Crystal	Case	Functional	Remark	d(Si–N) between the attacked and leaving atoms [Å]	Distance of the molecule's attacking hydrogen atom from the attacked silicon atom [Å]	Distance between the attacking H of the molecule and the transferred H [Å]	Interatomic distance between the departing N and the migrating H [Å]
Si₄O₅N₂ with an amorphous structure	reaction Si-N + H2 → Si-H + H-N of one molecule with one Si-N bond, transition state, 1.74 Å bond chosen as representative, attacked site SiO_2N_2, leaving N bound to 3 Si at 115° and 126° to the reacting bond	r2SCAN+rVV10	a learned potential made the glass; the highest of 3 saddles	1.91	1.77	2.05	1.03